Relaxed structures from a DFT study of an ordered monolayer of the aminosilane C10H17NSi (O-H* + R-SiMe2(NMe2) → O-SiMe2R* + HNMe2, R = phenyl) on hydroxylated rutile SnO2(110), with 4.7 terminal OH and 4.7 bridging OH per nm²

They can include metastable forms, forms that only their symmetry keeps from distorting, and reference structures, such as a clean host or a free molecule. Many lattices were held, and may come from another functional. Learned potentials proposed many of the starting structures, and made any amorphous part.

A slab (16 C, 32 H, 54 O, 2 Si and 24 Sn atoms), relaxed in rev-vdW-DF2 with the first 45 atoms held:
128
Lattice="7.8635 5.4987 0 -3.8451 5.4987 0 0 0 42" pbc="T T F"
H -3.019 5.641 1
H -0.397 7.474 1
H 2.224 9.307 1
O -0.925 6.793 1.441
O 1.696 8.625 1.441
O 4.318 10.458 1.441
H 0.099 5.422 1.69
H 2.72 7.255 1.69
H 5.341 9.088 1.69
O 0.629 4.676 2.104
O 3.25 6.509 2.104
O 5.871 8.342 2.104
O 0.581 1.953 3.238
O 3.203 3.786 3.238
O 5.824 5.619 3.238
Sn -1.187 7.276 3.388
Sn 1.434 9.109 3.388
Sn 4.056 10.941 3.388
Sn -0.587 3.626 3.462
Sn 2.034 5.459 3.462
Sn 4.655 7.292 3.462
O -1.748 5.299 3.633
O 0.873 7.132 3.633
O 3.495 8.965 3.633
O 0.795 4.442 4.742
O 3.417 6.274 4.742
O 6.038 8.107 4.742
O -0.051 0.072 5.446
O 2.571 1.905 5.446
O 5.192 3.737 5.446
O -1.353 4.724 6.71
Sn -2.531 6.41 6.744
O 1.268 6.557 6.71
Sn 0.09 8.243 6.744
O 3.89 8.39 6.71
Sn 2.711 10.076 6.744
Sn -1.915 2.737 6.799
Sn 0.706 4.57 6.799
Sn 3.328 6.403 6.799
O 0.138 2.592 6.854
O 2.76 4.425 6.854
O 5.381 6.258 6.854
O -3.81 5.448 8.051
O -1.189 7.281 8.051
O 1.433 9.114 8.051
O -1.969 2.828 8.874
O 0.646 4.668 8.881
O 3.253 6.482 8.877
O 3.164 3.834 10.044
Sn -0.023 0.034 10.111
Sn 2.605 1.859 10.135
O 0.557 2.013 10.053
Sn 5.216 3.695 10.121
O 5.782 5.675 10.056
Sn -0.611 3.699 10.211
Sn 1.988 5.511 10.232
Sn 4.599 7.354 10.19
O 3.429 9.045 10.218
O -1.806 5.378 10.256
O 0.813 7.207 10.266
O -1.876 2.686 11.492
O 3.354 6.343 11.536
O 0.745 4.527 11.576
O -0.121 0.187 12.175
O 2.508 2.021 12.239
O 5.092 3.84 12.2
O 3.79 8.475 13.185
O -1.374 4.831 13.381
Sn 1.253 0.974 13.503
Sn 3.893 2.829 13.534
Sn 6.497 4.67 13.468
O 1.194 6.617 13.522
Sn 5.86 8.35 13.537
Sn 3.259 6.527 13.64
O 0.063 2.626 13.746
Sn 0.659 4.615 13.746
O 2.745 4.515 13.844
O 5.323 6.341 13.775
O 4.053 10.908 14.834
O -1.212 7.306 14.923
O 1.458 9.146 14.871
H 4.61 10.071 15.208
H 2.064 8.412 15.272
H -0.717 6.596 15.412
O 5.368 8.856 15.446
O 3.133 7.293 15.596
H 4.65 8.222 15.718
O 0.468 4.778 15.759
H -1.046 1.792 16.355
H 0.714 1.824 16.562
H 3.134 4.429 16.714
H -2.049 5.57 16.728
H 4.705 5.246 16.891
C -0.238 2.172 16.987
H 0.439 6.584 17.076
Si -0.135 4.036 17.156
Si 2.924 6.847 17.218
C 3.691 5.158 17.322
H 0.937 8.277 17.287
C -1.675 5.013 17.596
C 1.139 7.24 17.6
H -2.489 4.348 17.905
H -0.321 1.716 17.986
H 2.255 2.469 18.141
H 3.769 4.783 18.351
H -1.521 5.741 18.404
H 2.334 9.531 18.445
C 3.825 7.948 18.467
C 0.956 4.099 18.741
H 0.956 7.181 18.679
H 5.46 6.57 18.82
C 3.234 9.142 18.931
C 1.964 3.138 18.955
C 4.977 7.497 19.139
C 0.627 4.908 19.844
H -0.184 5.634 19.762
C 3.764 9.848 20.012
C 2.627 3.021 20.178
C 5.522 8.206 20.212
H -0.428 7.775 20.305
H 7.128 5.272 20.35
H -1.432 2.347 20.703
C 4.911 9.38 20.656
C 1.287 4.807 21.071
C 2.297 3.862 21.243
H -2.528 4.436 21.497
H 1.002 5.465 21.897
H 2.821 3.775 22.198

A slab (16 C, 32 H, 54 O, 2 Si and 24 Sn atoms), relaxed in rev-vdW-DF2 with the first 45 atoms held:
128
Lattice="-9.0874 1.8329 0 1.2239 -7.3316 0 0 0 42" pbc="T T F"
H -7.037 -5.356 1
H -4.416 -3.524 1
H -1.795 -1.691 1
O -4.943 -4.205 1.441
O -2.322 -2.372 1.441
O -8.788 1.294 1.441
H -3.92 -5.576 1.69
H -1.299 -3.743 1.69
H -7.765 -0.077 1.69
O -3.39 -6.321 2.104
O -0.769 -4.488 2.104
O -7.235 -0.822 2.104
O -7.282 -3.546 3.238
O -4.661 -1.713 3.238
O -2.04 0.12 3.238
Sn -5.205 -3.722 3.388
Sn -2.584 -1.889 3.388
Sn -9.05 1.777 3.388
Sn -1.984 -5.538 3.462
Sn -8.45 -1.872 3.462
Sn -5.829 -0.04 3.462
O -5.766 -5.699 3.633
O -3.145 -3.866 3.633
O -0.524 -2.033 3.633
O -0.602 -4.723 4.742
O -7.068 -1.057 4.742
O -4.447 0.776 4.742
O 1.173 -7.26 5.446
O -5.293 -3.594 5.446
O -2.672 -1.761 5.446
Sn -6.549 -4.588 6.744
O -2.75 -4.44 6.71
Sn -3.928 -2.755 6.744
O -0.129 -2.607 6.71
Sn -1.307 -0.922 6.744
O -6.595 1.058 6.71
Sn -0.691 -4.594 6.799
Sn -7.157 -0.928 6.799
Sn -4.536 0.904 6.799
O -1.259 -6.572 6.854
O -7.725 -2.907 6.854
O -5.104 -1.074 6.854
O -5.207 -3.717 8.051
O -2.586 -1.884 8.051
O -9.052 1.782 8.051
O -3.383 -6.34 8.874
O -0.746 -4.487 8.877
O -7.226 -0.843 8.882
O -7.319 -3.491 10.044
O -2.073 0.186 10.036
Sn 1.2 -7.298 10.133
Sn -5.268 -3.638 10.119
Sn -2.645 -1.792 10.119
O -4.7 -1.658 10.055
Sn -2.022 -5.461 10.187
O -3.208 -3.78 10.234
Sn 0.602 -3.638 10.233
Sn -5.887 0.013 10.212
O -5.831 -5.623 10.253
O -0.586 -1.949 10.268
O -0.64 -4.654 11.535
O -4.491 0.844 11.494
O -7.131 -0.976 11.572
O 1.086 -7.137 12.23
O -5.401 -3.479 12.195
O -2.743 -1.613 12.194
O -2.799 -4.32 13.181
O -6.681 1.136 13.349
Sn -3.389 -6.303 13.538
Sn -6.607 -4.504 13.528
Sn -3.992 -2.665 13.463
O -0.174 -2.523 13.459
Sn -1.364 -0.841 13.524
Sn -0.783 -4.489 13.635
Sn -7.209 -0.834 13.736
O -1.309 -6.495 13.82
O -5.14 -0.98 13.76
O -7.802 -2.843 13.867
O -2.606 -1.892 14.85
O -5.185 -3.712 14.856
O -9.022 1.737 14.91
H -4.585 -4.528 15.205
H -2.126 -2.711 15.26
O -3.698 -5.669 15.449
H -8.484 0.999 15.351
O -1.464 -4.098 15.584
H -2.857 -5.214 15.725
O -7.434 -0.41 15.747
H -4.155 -0.401 16.279
H -4.943 -1.977 16.519
H 0.216 -6.112 16.575
H -7.665 -2.982 16.566
H -5.453 -5.035 16.91
C -4.819 -0.964 16.939
C 0.567 -5.219 17.123
H -0.267 -1.641 17.076
Si -0.908 -4.083 17.189
Si -6.524 -0.222 17.18
H -1.998 -1.906 17.357
C -0.986 -2.256 17.628
C -5.583 -5.773 17.707
H -4.336 -1.072 17.92
H -6.613 -5.661 18.085
H 0.895 -5.541 18.117
H -2.467 0.454 18.25
H -5.859 -2.94 18.364
H -4.899 -5.513 18.53
C -2.035 -4.872 18.496
H -0.85 -2.085 18.702
C -7.019 -1.154 18.798
C -1.869 -6.222 18.862
H -2.997 -3.019 19.101
C -6.459 -2.41 19.107
C -2.834 -4.074 19.338
H -8.149 0.474 19.687
C -7.74 -0.528 19.834
C -3.697 0.58 20.004
C -6.677 -3.04 20.334
H -3.561 -0.476 20.257
C -3.415 -4.588 20.499
H -6.258 -4.034 20.512
C -3.241 -5.932 20.833
H -4.008 -3.934 21.142
C -7.956 -1.141 21.071
C -7.439 -2.411 21.321
H -4.926 0.989 21.735
H -8.535 -0.621 21.839
H -7.62 -2.905 22.279

A slab (16 C, 32 H, 54 O, 2 Si and 24 Sn atoms), relaxed in rev-vdW-DF2 with the first 45 atoms held:
128
Lattice="7.8635 5.4987 0 -3.8451 5.4987 0 0 0 42" pbc="T T F"
H -3.019 5.641 1
H -0.397 7.474 1
H 2.224 9.307 1
O -0.925 6.793 1.441
O 1.696 8.625 1.441
O 4.318 10.458 1.441
H 0.099 5.422 1.69
H 2.72 7.255 1.69
H 5.341 9.088 1.69
O 0.629 4.676 2.104
O 3.25 6.509 2.104
O 5.871 8.342 2.104
O 0.581 1.953 3.238
O 3.203 3.786 3.238
O 5.824 5.619 3.238
Sn -1.187 7.276 3.388
Sn 1.434 9.109 3.388
Sn 4.056 10.941 3.388
Sn -0.587 3.626 3.462
Sn 2.034 5.459 3.462
Sn 4.655 7.292 3.462
O -1.748 5.299 3.633
O 0.873 7.132 3.633
O 3.495 8.965 3.633
O 0.795 4.442 4.742
O 3.417 6.274 4.742
O 6.038 8.107 4.742
O -0.051 0.072 5.446
O 2.571 1.905 5.446
O 5.192 3.737 5.446
O -1.353 4.724 6.71
Sn -2.531 6.41 6.744
O 1.268 6.557 6.71
Sn 0.09 8.243 6.744
O 3.89 8.39 6.71
Sn 2.711 10.076 6.744
Sn -1.915 2.737 6.799
Sn 0.706 4.57 6.799
Sn 3.328 6.403 6.799
O 0.138 2.592 6.854
O 2.76 4.425 6.854
O 5.381 6.258 6.854
O -3.81 5.448 8.051
O -1.189 7.281 8.051
O 1.433 9.114 8.051
O -1.972 2.83 8.873
O 0.646 4.671 8.88
O 3.252 6.486 8.876
O 0.557 2.015 10.047
O 3.163 3.835 10.036
Sn -0.023 0.036 10.112
Sn 2.605 1.861 10.137
Sn 5.215 3.695 10.123
O 5.782 5.675 10.053
Sn -0.611 3.7 10.208
Sn 1.989 5.512 10.23
Sn 4.599 7.354 10.189
O 3.429 9.045 10.227
O -1.806 5.379 10.255
O 0.814 7.207 10.267
O -1.868 2.677 11.488
O 3.36 6.335 11.535
O 0.749 4.525 11.572
O -0.124 0.2 12.177
O 2.502 2.032 12.243
O 5.079 3.846 12.202
O 3.793 8.475 13.177
O -1.382 4.829 13.343
Sn 1.254 0.978 13.512
Sn 3.888 2.828 13.547
Sn 6.497 4.668 13.46
O 1.204 6.625 13.491
Sn 5.864 8.35 13.529
Sn 3.263 6.526 13.638
Sn 0.649 4.633 13.732
O 0.07 2.639 13.766
O 5.326 6.341 13.776
O 2.735 4.514 13.878
O 4.051 10.903 14.833
O -1.189 7.264 14.931
O 1.462 9.143 14.869
H 4.613 10.061 15.191
H 2.07 8.412 15.272
H -0.688 6.515 15.375
O 5.378 8.857 15.438
O 3.148 7.309 15.591
O 0.36 4.909 15.737
H 4.657 8.225 15.709
H -0.943 1.849 16.314
H 0.815 1.981 16.532
H 3.151 4.441 16.681
H 4.73 5.242 16.824
H -2.412 5.242 16.879
C -0.161 2.266 16.955
H 0.499 6.706 17.072
Si -0.161 4.13 17.154
Si 2.986 6.864 17.22
C 3.726 5.162 17.28
H 1.065 8.359 17.372
C 1.221 7.301 17.636
C -1.685 5.08 17.68
H -0.221 1.793 17.947
H 2.305 2.657 18.146
H -1.395 6.07 18.065
H 3.829 4.779 18.303
H -2.202 4.562 18.496
C 3.943 7.903 18.487
H 2.442 9.47 18.637
C 0.926 4.217 18.742
H 5.596 6.514 18.686
H 1.029 7.193 18.71
C 1.965 3.294 18.966
C 5.107 7.4 19.099
C 3.35 9.042 19.071
H -0.309 5.68 19.763
C 0.53 4.987 19.853
C 2.603 3.176 20.203
C 5.655 7.998 20.236
C 3.879 9.634 20.22
H 3.422 2.463 20.331
H -1.291 2.101 20.678
H 3.389 10.51 20.655
C 5.033 9.11 20.809
C 1.16 4.883 21.096
C 2.207 3.979 21.275
H -2.408 4.074 21.704
H 0.824 5.507 21.929
H 2.707 3.895 22.243

A slab (12 H, 54 O and 24 Sn atoms), relaxed in rev-vdW-DF2 with the first 45 atoms held:
90
Lattice="-9.0874 1.8329 0 1.2239 -7.3316 0 0 0 42" pbc="T T F"
H -7.037 -5.356 1
H -4.416 -3.524 1
H -1.795 -1.691 1
O -4.943 -4.205 1.441
O -2.322 -2.372 1.441
O -8.788 1.294 1.441
H -3.92 -5.576 1.69
H -1.299 -3.743 1.69
H -7.765 -0.077 1.69
O -3.39 -6.321 2.104
O -0.769 -4.488 2.104
O -7.235 -0.822 2.104
O -7.282 -3.546 3.238
O -4.661 -1.713 3.238
O -2.04 0.12 3.238
Sn -5.205 -3.722 3.388
Sn -2.584 -1.889 3.388
Sn -9.05 1.777 3.388
Sn -1.984 -5.538 3.462
Sn -8.45 -1.872 3.462
Sn -5.829 -0.04 3.462
O -5.766 -5.699 3.633
O -3.145 -3.866 3.633
O -0.524 -2.033 3.633
O -0.602 -4.723 4.742
O -7.068 -1.057 4.742
O -4.447 0.776 4.742
O 1.173 -7.26 5.446
O -5.293 -3.594 5.446
O -2.672 -1.761 5.446
Sn -6.549 -4.588 6.744
O -2.75 -4.44 6.71
Sn -3.928 -2.755 6.744
O -0.129 -2.607 6.71
Sn -1.307 -0.922 6.744
O -6.595 1.058 6.71
Sn -0.691 -4.594 6.799
Sn -7.157 -0.928 6.799
Sn -4.536 0.904 6.799
O -1.259 -6.572 6.854
O -7.725 -2.907 6.854
O -5.104 -1.074 6.854
O -5.207 -3.717 8.051
O -2.586 -1.884 8.051
O -9.052 1.782 8.051
O -3.378 -6.34 8.874
O -0.755 -4.503 8.87
O -7.218 -0.835 8.874
O -7.315 -3.49 10.043
Sn 1.202 -7.3 10.13
Sn -5.264 -3.637 10.131
Sn -2.644 -1.802 10.133
O -4.696 -1.658 10.055
O -2.075 0.173 10.05
O -5.827 -5.622 10.248
Sn -2.029 -5.478 10.194
O -3.204 -3.787 10.246
Sn 0.598 -3.641 10.194
O -0.586 -1.956 10.25
Sn -5.871 0.022 10.209
O -0.637 -4.671 11.503
O -7.12 -0.985 11.526
O -4.499 0.855 11.525
O 1.101 -7.142 12.217
O -5.377 -3.484 12.218
O -2.764 -1.632 12.226
O -2.794 -4.332 13.291
O -0.21 -2.532 13.289
O -6.655 1.143 13.347
Sn -6.6 -4.512 13.537
Sn -3.99 -2.678 13.523
Sn -1.353 -0.846 13.514
Sn -3.381 -6.323 13.615
Sn -0.755 -4.505 13.573
Sn -7.229 -0.828 13.618
O -1.304 -6.508 13.794
O -7.772 -2.839 13.802
O -5.156 -0.998 13.796
O -5.186 -3.737 14.901
O -2.584 -1.881 14.915
O -9.046 1.763 14.904
H -4.631 -4.525 15.305
H -8.495 0.97 15.307
H -2.09 -2.593 15.411
O -3.695 -5.77 15.563
O -1.044 -4.101 15.583
O -7.648 -0.332 15.563
H -2.856 -5.381 15.899
H -8.288 -0.992 15.909
H -0.598 -4.736 16.176

A slab (8 C, 18 H, 36 O, 1 Si and 16 Sn atoms), relaxed in rev-vdW-DF2 with the first 30 atoms held:
79
Lattice="-6.4663 3.6658 0 -5.2423 -3.6658 0 0 0 42" pbc="T T F"
H -10.882 0.142 1
H -8.261 1.975 1
O -8.788 1.294 1.441
O -6.167 3.127 1.441
H -7.765 -0.077 1.69
H -5.144 1.756 1.69
O -7.235 -0.822 2.104
O -4.614 1.011 2.104
O -4.661 -1.713 3.238
O -2.04 0.12 3.238
Sn -9.05 1.777 3.388
Sn -6.429 3.61 3.388
Sn -5.829 -0.04 3.462
Sn -3.208 1.793 3.462
O -9.611 -0.2 3.633
O -6.99 1.633 3.633
O -7.068 -1.057 4.742
O -4.447 0.776 4.742
O -5.293 -3.594 5.446
O -2.672 -1.761 5.446
O -9.216 -0.775 6.71
Sn -10.395 0.911 6.744
O -6.595 1.058 6.71
Sn -7.773 2.744 6.744
Sn -7.157 -0.928 6.799
Sn -4.536 0.904 6.799
O -5.104 -1.074 6.854
O -2.483 0.759 6.854
O -9.052 1.782 8.051
O -6.431 3.615 8.051
O -7.223 -0.836 8.872
O -4.604 0.995 8.875
O -4.699 -1.656 10.044
O -2.077 0.174 10.047
Sn -5.266 -3.634 10.128
Sn -2.647 -1.801 10.13
Sn -8.492 -1.809 10.196
Sn -5.878 0.022 10.206
O -7.055 1.711 10.244
O -9.673 -0.122 10.253
O -7.118 -1 11.525
O -4.495 0.849 11.516
O -5.37 -3.476 12.212
O -2.771 -1.633 12.217
O -6.682 1.135 13.261
O -9.271 -0.682 13.354
Sn -3.984 -2.677 13.527
Sn -1.363 -0.841 13.509
Sn -7.225 -0.833 13.628
Sn -4.617 1.005 13.586
O -5.153 -1.005 13.806
O -2.541 0.833 13.806
O -9.035 1.776 14.9
O -6.414 3.585 14.888
H -8.476 1.024 15.307
H -5.867 2.775 15.27
O -5.027 1.5 15.531
O -7.429 -0.264 15.596
H -5.651 0.828 15.895
H -3.138 0.455 16.685
H -1.356 0.566 16.729
Si -7.619 -0.883 17.154
C -2.287 0.919 17.201
H -10.086 -0.564 17.365
H -9.207 0.976 17.597
C -9.194 -0.106 17.814
H -5.046 -2.061 18.169
C -6.243 -0.254 18.292
H -2.294 0.582 18.25
C -5.176 -1.094 18.663
H -7.179 1.664 18.704
H -9.255 -0.232 18.905
C -6.363 0.979 18.961
C -4.282 -0.732 19.673
H -3.466 -1.407 19.945
C -5.478 1.343 19.977
C -4.438 0.485 20.34
H -5.604 2.3 20.492
H -3.747 0.766 21.139

A slab (8 C, 18 H, 36 O, 1 Si and 16 Sn atoms), relaxed in rev-vdW-DF2 with the first 30 atoms held:
79
Lattice="5.2423 3.6658 0 -3.8451 5.4987 0 0 0 42" pbc="T T F"
H -3.019 5.641 1
H -0.397 7.474 1
O -0.925 6.793 1.441
O 1.696 8.625 1.441
H 0.099 5.422 1.69
H 2.72 7.255 1.69
O 0.629 4.676 2.104
O 3.25 6.509 2.104
O 0.581 1.953 3.238
O 3.203 3.786 3.238
Sn -1.187 7.276 3.388
Sn 1.435 9.109 3.388
Sn -0.587 3.626 3.462
Sn 2.034 5.459 3.462
O -1.748 5.299 3.633
O 0.874 7.132 3.633
O 0.795 4.442 4.742
O 3.417 6.274 4.742
O -0.051 0.072 5.446
O 2.571 1.905 5.446
O -1.353 4.724 6.71
Sn -2.531 6.41 6.744
O 1.268 6.557 6.71
Sn 0.09 8.243 6.744
Sn -1.915 2.737 6.799
Sn 0.706 4.57 6.799
O 0.138 2.592 6.854
O 2.76 4.425 6.854
O -3.81 5.448 8.051
O -1.189 7.281 8.051
O 0.646 4.664 8.871
O 3.259 6.493 8.875
O 0.546 2.007 10.035
Sn -0.019 0.03 10.126
Sn 2.596 1.865 10.132
O 3.169 3.842 10.058
Sn -0.625 3.689 10.191
O -1.806 5.376 10.25
Sn 1.988 5.521 10.21
O 0.809 7.21 10.248
O -1.868 2.687 11.516
O 0.743 4.5 11.524
O -0.116 0.193 12.209
O 2.468 2.03 12.223
O 1.183 6.633 13.249
O -1.403 4.824 13.372
Sn 1.254 0.996 13.54
Sn 3.888 2.823 13.5
Sn 0.644 4.668 13.627
Sn 3.248 6.513 13.586
O 0.078 2.671 13.815
O 2.719 4.497 13.782
O -1.155 7.271 14.904
O 1.43 9.1 14.888
H -0.621 6.528 15.348
H 1.979 8.294 15.278
O 2.772 6.995 15.523
O 0.475 5.201 15.615
H 2.07 6.347 15.784
H -0.608 2.368 16.525
H 1.144 2.063 16.725
H 3.127 4.183 16.994
C 0.281 2.627 17.109
Si 0.656 4.447 17.124
H -2.272 4.284 17.698
C 2.424 4.617 17.726
H 2.758 5.641 17.945
H 0.117 2.302 18.149
C -0.492 5.349 18.318
C -1.857 5.015 18.399
H 2.516 4.026 18.655
C 0 6.308 19.223
H 1.058 6.586 19.202
C -2.692 5.6 19.353
H 1.491 8.998 19.387
C -2.179 6.543 20.247
C -0.832 6.901 20.177
H -0.424 7.638 20.874
H 1.013 1.505 20.993

A slab (8 C, 18 H, 36 O, 1 Si and 16 Sn atoms), relaxed in rev-vdW-DF2 with the first 30 atoms held:
79
Lattice="-6.4663 3.6658 0 -5.2423 -3.6658 0 0 0 42" pbc="T T F"
H -10.882 0.142 1
H -8.261 1.975 1
O -8.788 1.294 1.441
O -6.167 3.127 1.441
H -7.765 -0.077 1.69
H -5.144 1.756 1.69
O -7.235 -0.822 2.104
O -4.614 1.011 2.104
O -4.661 -1.713 3.238
O -2.04 0.12 3.238
Sn -9.05 1.777 3.388
Sn -6.429 3.61 3.388
Sn -5.829 -0.04 3.462
Sn -3.208 1.793 3.462
O -9.611 -0.2 3.633
O -6.99 1.633 3.633
O -7.068 -1.057 4.742
O -4.447 0.776 4.742
O -5.293 -3.594 5.446
O -2.672 -1.761 5.446
O -9.216 -0.775 6.71
Sn -10.395 0.911 6.744
O -6.595 1.058 6.71
Sn -7.773 2.744 6.744
Sn -7.157 -0.928 6.799
Sn -4.536 0.904 6.799
O -5.104 -1.074 6.854
O -2.483 0.759 6.854
O -9.052 1.782 8.051
O -6.431 3.615 8.051
O -7.224 -0.838 8.874
O -4.6 0.996 8.872
O -4.697 -1.659 10.047
O -2.076 0.176 10.048
Sn -5.267 -3.635 10.131
Sn -2.645 -1.802 10.128
Sn -8.497 -1.811 10.205
O -9.675 -0.123 10.243
Sn -5.87 0.024 10.196
O -7.051 1.711 10.252
O -7.118 -0.98 11.516
O -4.494 0.832 11.523
O -5.385 -3.469 12.219
O -2.749 -1.649 12.213
O -9.303 -0.701 13.269
O -6.643 1.151 13.351
Sn -3.981 -2.679 13.518
Sn -1.36 -0.846 13.521
Sn -7.237 -0.821 13.588
Sn -4.597 0.993 13.623
O -5.164 -1.008 13.802
O -2.521 0.832 13.798
O -9.036 1.767 14.885
O -6.417 3.594 14.908
H -8.483 0.962 15.278
H -5.89 2.849 15.353
O -7.683 -0.317 15.533
O -4.796 1.5 15.605
H -8.361 -0.973 15.825
H -5.825 -1.397 16.517
H -4.068 -1.635 16.729
H -2.129 0.454 16.951
C -4.953 -1.101 17.107
Si -4.607 0.729 17.096
C -2.833 0.909 17.669
H -7.756 -1.722 17.848
H -5.118 -1.427 18.147
H -9.753 -0.199 18.311
C -5.713 1.654 18.308
H -7.128 0.039 18.578
H -2.723 0.362 18.621
C -5.375 2.95 18.744
C -6.838 1.045 18.891
C -11.356 -0.069 19.736
C -7.584 1.686 19.883
H -4.604 -2.733 20.066
H -8.447 1.183 20.328
C -7.217 2.963 20.313
H -1.323 -0.2 21.096
